Simulation summary

compound & system & functional & remark & O 1s core-level binding energy shift, referenced to the mean line inside orthorhombic Hf$_{0.5}$Zr$_{0.5}$O$_{2}$ without the defect [eV] \\
\hline
orthorhombic Hf0.5Zr0.5O2(100) on amorphous SiO2 & O atom (bonded to 1 H at 0.98 Å, 1 Si at 1.64 Å and 1 Hf at 2.30 Å; bonded to the added H; 0.7 Å into the amorphous SiO2 from the interface) at an O vacancy with added H (charge +3; 1.4 Å into the amorphous SiO2 from the interface) in a stack & r2SCAN ΔSCF on HSE06 geometries & atoms' shifts narrowly missed their lab check; one small model of the interface; the alloy is an ordered stand-in; includes a wider rearrangement of the stack; atoms move off their sites; the passivant doesn't stay bonded at the defect; includes this model's interface dipole & 3.36 \\